DFT results

| Compound | System | Functional | Remark | Initial-state O 1s binding-energy shift (relative to its element's mean in the defect-free film) [eV] | Initial-state O 1s binding-energy shift (relative to the same atom without the defect) [eV] |
|---|---|---|---|---|---|
| In-Ga-Zn oxide (amorphous, 1:3:6 metal atomic ratio) | O atom (bonded to 2 Ga and 1 Zn; 4.00 Å from the defect) at an O vacancy holding one H (charge +1; as H on metal; the missing O was bonded to 1 Ga and 3 Zn; nearest metals Zn at 1.6 Å, Ga at 2.3 Å, Zn at 2.5 Å, Ga at 3.0 Å and Zn at 3.2 Å) | r2SCAN meta-GGA | not checked against measurements; a learned potential made the glass; without the cell's charged background, about 0.2 eV higher per unit of positive charge; with the core hole its sign may differ | -0.05 | 0.06 |
| a-InGaZnO4 obtained at a quenching rate of 3 K ps⁻¹ | O atom (bonded to 2 Ga and 2 Zn; 3.17 Å from the defect) at an O vacancy with one H 2.2 Å away (charge -1; as H on metal; the missing O was bonded to 2 Ga and 1 Zn; the metals nearest to the vacant site are Ga at 1.6 Å, Ga at 1.6 Å, Zn at 2.1 Å, Ga at 3.2 Å and Zn at 3.4 Å) | r2SCAN meta-GGA | not checked against measurements; a learned potential made the glass; metals trap two of the electrons, and in HSE06 such forms are almost never as stable as charge +1; without the cell's charged background, about 0.2 eV higher per unit of positive charge; with the core hole its sign may differ | 0.67 | -0.26 |
| In-Ga-Zn oxide (amorphous, 2:1:3 metal atomic ratio) | O atom (bonded to 1 In, 1 Ga and 1 Zn; 3.51 Å from the defect) at interstitial H (charge -1; as a hydroxyl; nearest metals Zn at 2.5 Å, In at 2.7 Å, Zn at 2.7 Å, Zn at 2.8 Å and In at 3.1 Å) | r2SCAN meta-GGA | not checked against measurements; a learned potential made the glass; metals trap two of the electrons, and in HSE06 such forms are almost never as stable as charge +1; includes a lasting rearrangement of the glass; without the cell's charged background, about 0.2 eV higher per unit of positive charge; with the core hole its sign may differ | -0.08 | -0.30 |
| In-Ga-Zn oxide (amorphous, 2:1:2 metal atomic ratio) | O atom (bonded to 1 In and 2 Ga; 3.64 Å from the defect) at interstitial H (charge +1; as a hydroxyl; nearest metals In at 2.6 Å, Zn at 2.7 Å, In at 2.7 Å, Ga at 2.7 Å and In at 3.0 Å) | r2SCAN meta-GGA | not checked against measurements; a learned potential made the glass; without the cell's charged background, about 0.2 eV higher per unit of positive charge; with the core hole its sign may differ | 0.23 | -0.01 |
| a-InZnO (In:Zn = 2:1) | O atom (bonded to 2 In and 2 Zn; to 3 In and 1 Zn without the defect; 3.22 Å from the defect) at interstitial H (charge -1; as a hydroxyl; nearest metals Zn at 2.5 Å, In at 2.6 Å, In at 2.6 Å, Zn at 2.7 Å and In at 2.9 Å) | r2SCAN meta-GGA | not checked against measurements; a learned potential made the glass; it may ionize in a larger cell; metals trap two of the electrons, and in HSE06 such forms are almost never as stable as charge +1; includes a lasting rearrangement of the glass; without the cell's charged background, about 0.2 eV higher per unit of positive charge; with the core hole its sign may differ | 0.18 | 0.17 |
| a-InZnO (In:Zn = 1:2) | O atom (bonded to 1 In and 3 Zn; 2.50 Å from the defect) at an O vacancy (charge 0; the missing O was bonded to 5 Zn; nearest metals Zn at 1.7 Å, Zn at 1.8 Å, Zn at 2.0 Å, Zn at 2.1 Å and Zn at 2.5 Å) | r2SCAN meta-GGA | not checked against measurements; a learned potential made the glass; it may ionize in a larger cell; with the core hole its sign may differ | 0.05 | 0.24 |
| In-Ga-Zn oxide (amorphous, 1:4:1 metal atomic ratio) | O atom (bonded to 2 Ga and 1 Zn; 3.00 Å from the defect) (the higher in shift of 2 such) at an O vacancy holding one H (charge +1; as H on metal; the missing O was bonded to 1 In, 2 Ga and 1 Zn; nearest metals Ga at 1.8 Å, In at 2.3 Å, Ga at 2.8 Å, Zn at 2.9 Å and Zn at 3.2 Å) | r2SCAN meta-GGA | not checked against measurements; a learned potential made the glass; without the cell's charged background, about 0.2 eV higher per unit of positive charge; with the core hole its sign may differ | 0.37 | 0.28 |
| glassy Ga2O3 | O atom (bonded to 2 Ga; 3.05 Å from the defect) at an O vacancy holding one H (charge -1; as H on metal; the missing O was bonded to 3 Ga; nearest metals Ga at 1.6 Å, Ga at 1.9 Å, Ga at 2.1 Å, Ga at 3.2 Å and Ga at 3.4 Å) | r2SCAN meta-GGA | not checked against measurements; a learned potential made the glass; metals trap two of the electrons; without the cell's charged background, about 0.2 eV higher per unit of positive charge; with the core hole its sign may differ | -0.84 | -0.38 |